First-principles data

LDA gives the (100) surface of orthorhombic SrZnO₂ (strontium zinc oxide) [No. 62] (14.5 Å thick film) (remark: doubtful: the cells may differ in a second way, such as a distortion that only some of them made, so their differences needn't come from the stated change) an electron affinity (EA) of 3.94 eV.

rVV10 gives an atomically thin sheet of rhombohedral Na₂PdCl₆ (sodium hexachloropalladate(IV)) [No. 148] (thickness of 2 layers) an electron affinity (EA) of 6.31 eV.

HISS gives a film with its surfaces parallel to the (001) planes of CdNaO₂Rb (~7 Å thick, indexed on the ordered crystal's axes, outermost Rb replaced by Tl) an electron affinity (EA) of 1.82 eV.

PBEsol gives the (010) monoclinic AtCaHO surface [No. 12] (6.2 Å thick film) an electron affinity (EA) of 2.30 eV.

optPBE-vdW gives the (010) monoclinic MgPb₄Se₅ surface [No. 12] (8.4 Å thick film) an electron affinity (EA) of 3.64 eV.

PBEsol gives the (112̄0) trigonal BiCl₆CsMn surface [No. 149] (10.2 Å thick film) an electron affinity (EA) of 3.68 eV.

r2SCAN gives the (110) orthorhombic ordered Hg₀.₅Zn₀.₅Se₀.₅Te₀.₅ surface [No. 31] (7.7 Å thick film) an electron affinity (EA) of 4.09 eV.

r2SCAN+rVV10 gives the (112̄0) rhombohedral CaNiO₃ surface [No. 167] (5.3 Å thick film) an electron affinity (EA) of 5.82 eV.